Tin-site aluminum in 312 MAX phase Hf$_{3}$C$_{2}$Sn (1 in 6) was studied in DFT (r2SCAN) (remark: doubtful), where its energy of substitution equals 0.07 eV.
Within BEEF-vdW, tantalum-site manganese in L12 TaRh$_{3}$ (1 in 8) (remark: doubtful: it includes the strain energy of another functional's geometry) is found to have an energy of substitution of 3.08 eV.
Within DFT (r2SCAN), phosphorus-site antimony (site 3 of 4) in In$_{5}$Ga$_{3}$P$_{4}$As$_{4}$ (R3m, No. 160) (1 in 12) is found to have an energy of substitution of 0.82 eV.
Aluminum-site cadmium (6-fold site) in mullite-type Bi$_{2}$Al$_{4}$O$_{9}$ (1 in 8) was studied in WC (remark: doubtful: it includes the strain energy of another functional's geometry), where its energy of substitution equals 7.40 eV.
Cl substituting for S in KNa2PO3S (Cm) (1 in 4) was studied in SevenNet-0+D3(BJ) (machine-learned potential), where its energy of substitution equals -0.47 eV.
Within MS2, germanium-site palladium in scheelite zirconium orthogermanate (1 in 4) (remark: doubtful: it includes the strain energy of another functional's geometry) is found to have an energy of substitution of 4.77 eV.
Within MACE-MPA-0 (machine-learned potential), arsenic-site silicon in Al$_{4}$N$_{2}$PAs (P3m1, No. 156) (1 in 4) is found to have an energy of substitution of 0.93 eV.
Within SevenNet-0 (machine-learned potential), palladium-site copper (site 5 of 7) in Pd$_{13}$Ag$_{3}$ (Amm2, No. 38) (1 in 26) is found to have an energy of substitution of -0.10 eV.
Within DFT (LDA), Si substituting for Al (site 1 of 3) in CuAl5 (P4/mmm) (1 in 20) (remark: doubtful: it includes the strain energy of another functional's geometry) is found to have an energy of substitution of 0.38 eV.
Within DFT-PBEsol, Pb substituting for Sn in In3SnBi (P-1) (1 in 6) is found to have an energy of substitution of 0.02 eV.
Aluminum-site germanium (next to 3 P and 1 Sb) in Al$_{5}$PAsSb$_{3}$ (R3m, No. 160) (1 in 20) was studied in DFT-PBEsol, where its energy of substitution equals 1.30 eV.
S substituting for O (site 3 of 4) in Rb4CuSi2O7 (P-1) (1 in 14) was studied in DFT-PBEsol, where its energy of substitution equals 2.57 eV.